First-principles data

Crystal, Symmetry, System, Method, Result
Mg-Mn-Sn compound MgMnSn, P4/nmm, "calcium at the magnesium position, 1 of 8 replaced", r2SCAN, density of states within about 0.4 eV of the Fermi level 0.426 states/eV per atom; spin polarisation near the Fermi level -23.73 %; net spin moment of the cell 31.36 μB; largest spin moment on one atom 4.098 μB
ordered GaP0.375As0.25Sb0.375, P3m1, "germanium at the gallium position (next to 1 P and 3 Sb), 1 of 24 replaced", r2SCAN+rVV10, substitution energy 1.3 eV